Computed values

- Si3H8* + F* → SiH3SiH2SiH2* + HF* step on C54-structured TiSi2(131) with Si/Ti termination, Miller indices referred to axes a < b < c: harmonic transition-state theory on r2SCAN+rVV10//rev-vdW-DF2 (remark: the same calculation in rev-vdW-DF2 missed its lab check on barriers; only an estimate, as no saddle converged; further bonds break past the saddle) log₁₀(k1/s⁻¹), forward step, per site with θ = 1 for each adsorbed reactant, T = 200 °C -9.0, log₁₀(k1/s⁻¹), forward step, per site with θ = 1 for each adsorbed reactant, T = 300 °C -5.1, log₁₀(k1/s⁻¹), forward step, per site with θ = 1 for each adsorbed reactant, T = 400 °C -2.2